Simulation summary

formula & space group & system & method & remark & result \\
\hline
ScAg₃As₂O₈ & #12 & +2% uniaxial deformation along [010] & DFT-r2SCAN & - & strain energy per atom 1.992 meV/atom; uniaxial tensile stress (negative in compression) 2.400 GPa \\
In3AlP3As & Amm2 & -1.2% biaxial strain in the (010) plane & DFT-r2SCAN & - & strain energy per atom 3.165 meV/atom; ⟨σ∥⟩ (tension positive) -1.705 GPa \\
chalcopyrite silver aluminum disulfide & - & biaxial ε∥ = +2.4%, (001) plane & DFT-PBEsol & - & strain energy per atom 4.587 meV/atom; ⟨σ∥⟩ (tension positive) 1.476 GPa \\
MgZn₅O₆ & #164 & +1% uniaxial deformation along [0001] & DFT-PBEsol & - & strain energy per atom 0.718 meV/atom; uniaxial tensile stress (negative in compression) 2.401 GPa \\
CuBiW₂O₈ & #1 & biaxial ε∥ = -1%, (001) plane & DFT-r2SCAN & - & strain energy per atom 1.587 meV/atom; ⟨σ∥⟩ (tension positive) -1.909 GPa \\
InGaAl₄P₂As₄ & #8 & biaxial ε∥ = +2%, (100) plane & DFT-PBEsol & - & strain energy per atom 8.698 meV/atom; ⟨σ∥⟩ (tension positive) 2.980 GPa \\
wurtzite carborundum & - & biaxial ε∥ = +0.75%, (112̄0) plane & Tersoff (force field) & - & strain energy per atom 2.008 meV/atom; ⟨σ∥⟩ (tension positive) 4.199 GPa \\
infinite-layer LaNiO₂ & - & biaxially strained by -2.4% in the (001) plane, cell otherwise fixed & HSEsol & doubtful & strain energy per atom 21.38 meV/atom; ⟨σ∥⟩ (tension positive) -12.50 GPa \\
AlRhF₆ & #148 & -3% uniaxial deformation along [11̄00] & MACE-MPA-0+D3(BJ) (machine-learned potential) & - & strain energy per atom 1.972 meV/atom; uniaxial tensile stress (negative in compression) -1.846 GPa \\
KLaS₂ (potassium lanthanum sulfide) & #166 & +1.5% uniaxial deformation along [11̄00] & DFT-r2SCAN & - & strain energy per atom 1.429 meV/atom; uniaxial tensile stress (negative in compression) 1.056 GPa \\
A15 V3Au & Pm-3n & +0.8% biaxial strain in the (110) plane & PET-MAD-S 1.6 (machine-learned potential) & - & strain energy per atom 1.290 meV/atom; ⟨σ∥⟩ (tension positive) 1.810 GPa \\
K₂SrSnS₄ & #121 & biaxial ε∥ = -3%, (001) plane & SevenNet-0+D3(BJ) (machine-learned potential) & - & strain energy per atom 7.561 meV/atom; ⟨σ∥⟩ (tension positive) -1.648 GPa \\
MgSiO3 & Ibam & +1.12% shear strain between [001] and [010] & DFT-PBEsol & - & strain energy per atom 0.252 meV/atom; σ_shear 0.509 GPa \\
ordered In₀.₂₅Ga₀.₅Al₀.₂₅As & #25 & biaxial ε∥ = +0.8%, (001) plane & PET-OMAD-S (machine-learned potential) & - & strain energy per atom 0.817 meV/atom; ⟨σ∥⟩ (tension positive) 0.676 GPa \\
B11 TiAg & #129 & +0.8% uniaxial deformation along [110] & MACE-MPA-0 (machine-learned potential) & - & strain energy per atom 0.178 meV/atom; uniaxial tensile stress (negative in compression) 0.421 GPa \\
GeAs₂Te₄ & #166 & biaxial ε∥ = +2.4%, (0001) plane & r2SCAN+rVV10 & doubtful & strain energy per atom 9.132 meV/atom \\
Ba₂Cu₂STeSe & #8 & biaxial ε∥ = -1%, (001) plane & DFT-PBEsol & - & strain energy per atom 1.220 meV/atom; ⟨σ∥⟩ (tension positive) -0.804 GPa \\
Ta4AlW5 & P4/mmm & +0.5% biaxial strain in the (001) plane & SevenNet-0 (machine-learned potential) & - & strain energy per atom 0.478 meV/atom; ⟨σ∥⟩ (tension positive) 0.930 GPa \\
SrAl2O4 & C2 & +0.75% biaxial strain in the (010) plane & DFT-r2SCAN & - & strain energy per atom 0.706 meV/atom; ⟨σ∥⟩ (tension positive) 1.096 GPa \\
Ag₃PS₄ (silver orthothiophosphate) & #31 & biaxial ε∥ = +1%, (100) plane & r2SCAN+D4 & - & strain energy per atom 1.029 meV/atom; ⟨σ∥⟩ (tension positive) 0.769 GPa \\
Na₂TlNbO₄ & #121 & biaxial ε∥ = -1%, (001) plane & DFT-r2SCAN & - & strain energy per atom 0.677 meV/atom; ⟨σ∥⟩ (tension positive) -0.646 GPa \\
ordered GaAs₀.₂₅P₀.₂₅Sb₀.₅ & #82 & +1% uniaxial deformation along [100] & PET-OMAD-S (machine-learned potential) & - & strain energy per atom 0.490 meV/atom; uniaxial tensile stress (negative in compression) 0.651 GPa \\
ScAlN2 & P4/mmm & +1.2% biaxial strain in the (001) plane & PET-MAD-S 1.6+D3(BJ) (machine-learned potential) & - & strain energy per atom 4.098 meV/atom; ⟨σ∥⟩ (tension positive) 5.379 GPa \\
B3 aluminium arsenide & - & biaxial ε∥ = +1%, (111) plane & r2SCAN+D4 & - & strain energy per atom 2.437 meV/atom; ⟨σ∥⟩ (tension positive) 1.698 GPa \\
wurtzite zinc telluride & #186 & biaxial ε∥ = -2.4%, (101̄0) plane & Stillinger-Weber (force field) & - & strain energy per atom 8.723 meV/atom; ⟨σ∥⟩ (tension positive) -2.146 GPa \\
SnSi₅ & #119 & +1.5% uniaxial deformation along [001] & PET-OMAD-S (machine-learned potential) & - & strain energy per atom 1.142 meV/atom; uniaxial tensile stress (negative in compression) 1.152 GPa \\
YAlN₂ & #156 & biaxial ε∥ = -1.5%, (101̄0) plane & DFT-PBEsol & - & strain energy per atom 4.202 meV/atom; ⟨σ∥⟩ (tension positive) -3.114 GPa \\
fergusonite LaNbO4 & C2/c & -0.8% uniaxial strain along [001] & DFT-r2SCAN & - & strain energy per atom 0.258 meV/atom; uniaxial tensile stress (negative in compression) -0.742 GPa \\
MgY₂F₈ & #12 & +1.5% uniaxial deformation along [010] & DFT-r2SCAN & - & strain energy per atom 1.707 meV/atom; uniaxial tensile stress (negative in compression) 2.813 GPa \\
ordered Sc₀.₂₅Al₀.₇₅N & #156 & biaxial ε∥ = +0.5%, (0001) plane & DFT-PBEsol & - & strain energy per atom 0.556 meV/atom; ⟨σ∥⟩ (tension positive) 1.663 GPa \\
MgGeN₂ (magnesium germanium nitride) & #122 & biaxially strained by -3.6% in the (110) plane, cell otherwise fixed & DFT-PBEsol & - & strain energy per atom 36.57 meV/atom; ⟨σ∥⟩ (tension positive) -14.60 GPa \\
ordered Ga₀.₅Al₀.₅As₀.₅Sb₀.₅ & #25 & biaxial ε∥ = -1%, (001) plane & PET-OMAD-S (machine-learned potential) & - & strain energy per atom 1.358 meV/atom; ⟨σ∥⟩ (tension positive) -0.840 GPa \\